Calculated properties

CdZn2S3 (space group No. 156) | PBE | conduction-band effective mass 0.15 m_0
K4ZrCO6 (space group Imm2) | r²SCAN | conduction-band effective mass 0.59 m_0
PbAl2ZrO6 (space group No. 123), constrained to the BaAl2ZrO6 lattice | PBE | conduction-band effective mass 0.70 m_0
PbSi5N8 (space group No. 6) | PBEsol | conduction-band effective mass 0.54 m_0
Mg4S2SeTe (space group No. 156) | PBE | conduction-band effective mass 0.23 m_0
YLuTa2O8 (space group C2), +3% uniaxial strain along [010] | PBEsol | conduction-band effective mass 1.42 m_0
LaLuSc2O6 (space group No. 164) | r²SCAN | conduction-band effective mass 0.94 m_0
Sc2InAlO6 (space group No. 146), +1% equibiaxial strain in (0001) | PBE | conduction-band effective mass 0.46 m_0